First-principles data

## rhombohedral ordered GaP0.8As0.2 (space group R3m, no. 160)
PET-MAD-S 1.6+D3(BJ) (machine-learned potential) results
B0: 78 GPa

## trigonal ordered Ga0.375Al0.625As (space group P3m1, no. 156), ordering with P3m1 symmetry, 38% of pairs unlike
PBEsol+D3(BJ) results
remark: doubtful: it includes the strain energy of another functional's geometry
E − E(P3m1 order, 25% unlike pairs): 0.525 meV atom⁻¹

## hexagonal CaMnN2 (space group P63/mmc, no. 194), magnetic moments reversed on every other (10-10) plane
DFT (PBEsol) results
remark: doubtful: it includes the strain energy of another functional's geometry
ΔE vs. FM start: -14.00 meV per Mn atom

## trigonal Hf3WFe8 (space group P3m1, no. 156)
DFT (PBE) results
density: 11.85 g/cm^3
average nearest-neighbour interatomic distance: 2.548 Å
a: 4.873 Å
unit-cell parameter c: 7.946 Å
average nearest-neighbor distance at the 16-coordinate W site: 2.868 Å

## rhombohedral HfVWC2 (space group R3m, no. 160)
SCAN results
density of electronic states g(E) within roughly 0.2 eV on either side of the Fermi level: 0.289 states/eV per atom

## hexagonal RbAu5 (space group P6/mmm, no. 191)
DFT (PBEsol) results
remark: doubtful: it includes the strain energy of another functional's geometry
formation energy per atom: -0.14 eV atom⁻¹

## trigonal Mg2ZnO3 (space group P-3m1, no. 164), +1% strain applied along the [0001] axis
HSE06@PBE results
calculated bandgap energy: 4.60 eV

## monoclinic ordered Sn0.5Si0.5O2 (space group P21/c, no. 14)
DFT (PBEsol) results
V/N: 9.1 Å3/atom